Computed values

crystal; space group; theory; result
Li₃VSe₂S₂; Cmm2, No. 35; r²SCAN+rVV10; distance to the next valence band 0.01 eV
AgPdCrO4; Imma; r²SCAN+U; "elastic constant (C11) 204 GPa; elastic constant (C12) 127 GPa; elastic constant (C13) 131 GPa; elastic constant (C22) 255 GPa; elastic constant (C23) 159 GPa; elastic constant (C33) 200 GPa"
Y₆CoI₁₀; P-1, No. 2; r²SCAN+rVV10 shifted to the HSE06 gap; "calculated onset above band gap 0.08 eV; onset of direct absorption at 10 per μm 1.88 eV; direct absorption at 589 nm 12 per μm; efficiency of an ideal solar cell 0.5 μm thick by direct absorption 19.2 %"
AsTe₂; Pnma, No. 62; r²SCAN+rVV10; "permittivity at 633 nm (ε1) 2.0; permittivity at 633 nm (ε2) 13"
RbMn₃O₆; C2/m, No. 12; r²SCAN+U; volume 15 Å³ per atom
Ni₅Ge; Cmme, No. 67; r2SCAN; states at the Fermi level 0.95 per eV per atom
LiYMg2S4; P2/m; r2SCAN; formation energy -1.9 eV per atom
Ti₄AlSnC₂; P-6m2, No. 187; r2SCAN; "absorption of a small sphere in water (400 to 700 nm) 13 μm²/μm³; absorption of a small sphere in water (700 to 1350 nm) 5.7 μm²/μm³"